First-principles data

| Crystal | System | Theory | Remark | Result |
|---|---|---|---|---|
| bond-breaking step Si2H6* → SiH3SiH2* + H* on oxygen-precovered ruthenium (0001), 5.9 O nm⁻² | surface cell area 1.02 nm² | r²SCAN+rVV10//rev-vdW-DF2 | the same calculation in rev-vdW-DF2 missed its lab check on clean surfaces' barriers; an adsorbate has partly split; it may split as it lands | reaction barrier measured from the adsorbed reactant 0.06 eV |
| elementary step cyclo[CCHCHCH(O)CHCH]* → cyclo[CCCHCH(O)CHCH]* + H* on the Mo(110) surface | - | r²SCAN+rVV10//rev-vdW-DF2 | the same calculation in rev-vdW-DF2 missed its lab check | reaction barrier measured from the adsorbed reactant 0.39 eV |
| the reaction SiH2I2* → SiH2I* + I* on Si-terminated hexagonal MoSi2(10-11) | - | optB88-vdW//rev-vdW-DF2 | the same calculation in rev-vdW-DF2 missed its lab check; the surface itself rearranges | reaction barrier measured from the adsorbed reactant 0.41 eV; Ea,app (from the gas-phase reactant) -0.32 eV |
| splitting of an adsorbed O2 molecule into 2 O adatoms on Rh(211) | - | r²SCAN+rVV10//rev-vdW-DF2 | the same calculation in rev-vdW-DF2 missed its lab check; it probably has a faster way to split; the slab's lower magnetic state isn't used | reaction barrier measured from the adsorbed reactant 0.33 eV; Ea,app (from the gas-phase reactant) -1.82 eV |
| bond scission of adsorbed SiF3CH3 that gives SiF2CH3* and F* on iridium (111) | - | r²SCAN+rVV10//rev-vdW-DF2 | the same calculation in rev-vdW-DF2 missed its lab check | reaction barrier measured from the adsorbed reactant 1.03 eV; Ea,app (from the gas-phase reactant) 0.60 eV |